Simulation summary

At the revTPSS level, Sb replacing Ge (4-fold site) in Ge4 N8 Si1 Sn1 [C2/m] (1-in-8 replacement) shows a theoretical widest gap near the Fermi level of 0.479 eV and a theoretical gap between filled and empty levels of 0.000 eV.